Computed values

RhSn2 [Cmce], (311) surface, ending in Sn over 2 Sn by r2SCAN -> surface energy 0.97 J m-2